First-principles data

According to GGA-PBE, the hexagonal HfZr(11-20) surface (space group P-6m2) (film 9.7 angstroms in thickness) has a surface energy γ of 1.74 J/m².
According to GGA-PBEsol, the trigonal Cd3MgSe2Te2(11-20) surface (space group P3m1) (film 9.0 angstroms in thickness) (remark: doubtful: it includes the strain energy of another functional's geometry) has a surface energy γ of 0.33 J/m².
At the GGA-PBEsol level, the tetragonal NbP(1 1 0) surface (space group I41md) (film 5.9 angstroms in thickness) shows a surface energy γ of 2.49 J/m².
According to MACE-MPA-0 (machine-learned potential), the trigonal CuO2Zn(11-20) surface (space group P3m1) (film 8.0 angstroms in thickness) has a surface energy γ of 0.71 J/m².
At the PET-OMat-S (machine-learned potential) level, the trigonal Cd2SSe(11-20) surface (space group P3m1) (film 6.4 angstroms in thickness) shows a surface energy γ of 0.28 J/m².
At the PW91 level, the (110) surface of CsCl-type MgRh (space group Pm-3m) (8.7 Å film) (remark: doubtful: it includes the strain energy of another functional's geometry) shows a surface energy γ of 1.50 J/m².
At the GGA-PBEsol level, the orthorhombic NiPdSi2(1 0 0) surface (space group Pmn21) (film 8.5 angstroms in thickness) shows a surface energy γ of 1.81 J/m².
At the PBE+D3(BJ) level, the (010) surface of InGa2AlP4 (space group Cm) (9.9 Å film) (remark: doubtful: it includes the strain energy of another functional's geometry) shows a surface energy γ of 0.97 J/m².
At the r²SCAN level, the (1 0 0) face of scrutinyite (O2Pb) (film 10.1 angstroms in thickness) shows a surface energy γ of 1.29 J/m².
At the PET-OMAD-S (machine-learned potential) level, the orthorhombic InLaO3(1 0 0) surface (film 11.9 angstroms in thickness) shows a surface energy γ of 0.88 J/m².
According to GGA-PBE, the hexagonal CrMo3N4(11-20) surface (space group P-6m2) (film 5.6 angstroms in thickness) (remark: doubtful) has a surface energy γ of 2.14 J/m².
Experimentally, Ag (Fm-3m) has a mean surface energy of 1.14 J/m² (crystal-vapour). According to DFT-LDA, the (111) surface of Ag (space group Fm-3m) (21.5 Å film) (remark: doubtful: it includes the strain energy of another functional's geometry) has a surface energy γ of 1.08 J/m².
At the GGA-PBEsol level, the (010) surface of MgCdZn2O4 (space group Amm2) (7.8 Å film) shows a surface energy γ of 2.44 J/m².
According to GGA-PBE, the (11-20) surface of InGa2AsSb2 (space group P3m1) (8.8 Å film) has a surface energy γ of 0.33 J/m².
According to WC, the trigonal AlAs4Ga3(11-20) surface (space group P3m1) (film 10.0 angstroms in thickness) (remark: doubtful: it includes the strain energy of another functional's geometry) has a surface energy γ of 0.64 J/m².
At the GGA-PBEsol level, the tetragonal PbPd2Y2(1 0 0) surface (space group P4/mbm) (film 3.9 angstroms in thickness) shows a surface energy γ of 1.35 J/m².
At the PW91 level, the (110) surface of CoAgCu (space group I4mm) (3.7 Å film) (remark: doubtful: it includes the strain energy of another functional's geometry) shows a surface energy γ of 1.40 J/m².
Experimentally, Mo (bcc, Im-3m) has a mean surface energy of 2.2 J/m². According to spline MEAM (force field), the Mo(0 0 1) surface (film 11.1 angstroms in thickness) has a surface energy γ of 2.88 J/m².
When O2Ti (rutile, P42/mnm) is measured, the mean surface energy is 2.2 J/m² (surface enthalpy). According to MACE-MPA-0 (machine-learned potential), the rutile O2Ti(0 0 1) surface (film 14.6 angstroms in thickness) has a surface energy γ of 1.03 J/m².
At the vdW-DF2 level, the orthorhombic O5Ta2(0 1 0) surface (space group Cmmm) (film 19.7 angstroms in thickness) shows a surface energy γ of 0.72 J/m².
At the GGA-PBEsol level, the (111) surface of Ru2P (space group Fm-3m) (15.8 Å film) shows a surface energy γ of 2.07 J/m².
At the WC level, the rhombohedral BaH6Pb(11-20) surface (space group R-3m) (film 10.9 angstroms in thickness) (remark: doubtful: it includes the strain energy of another functional's geometry) shows a surface energy γ of 0.28 J/m².
At the r²SCAN level, the Heusler Ag2InLi(1 1 0) surface (film 7.1 angstroms in thickness) (remark: doubtful: it includes the strain energy of another functional's geometry) shows a surface energy γ of 0.82 J/m².
According to CHGNet 0.3.0 (machine-learned potential), the rhombohedral CGeSi2(11-20) surface (space group R3m) (film 8.4 angstroms in thickness) has a surface energy γ of 0.60 J/m².